[hybrid DFT (HSE06)] zinc-blende SiGe (F-43m), vacancy of Ge, an ordered alloy, charge -1, spin 1/2, about Cs symmetry, nucleus: Ge with 4 Si at 2.40 to 2.42 Å, 6.26 Å from the atom with the most spin (remark: a lower, rearranged state exists; the state is in doubt; the ground state is unsure; the isotropic part lacks core polarization): ⁷³Ge principal hyperfine coupling constant of smallest magnitude = -2.32 MHz, ⁷³Ge A-tensor principal component (second largest in magnitude) = -2.44 MHz, ⁷³Ge A-tensor eigenvalue of largest magnitude = -5.08 MHz